Computed values

formula; space group; system; theory; calculated smallest direct gap [eV]; experiment
O4 Rh2 Zn1; Fd-3m, cubic; on the lattice of MnRh2O4; DFT-LDA; 0.741; unstrained O4 Rh2 Zn1 (normal spinel, Fd-3m): band gap 2.1 eV (approximate value, ligand-field gap)
Ga1 P1; R-3m, rhombohedral; -; HSE06+D3(BJ); 1.915; Ga1 P1 (zincblende, F-43m): smallest direct gap 2.78 eV (300 K, at zone centre)
Al2 Nb1 O8 Ta1; C2/m, monoclinic; on the lattice of V2TaNbO8; DFT (PBE); 1.596; -
KNbO3; Pm-3m; +2% biaxial strain in the (001) plane; GW (G₀W₀@LDA); 3.179; -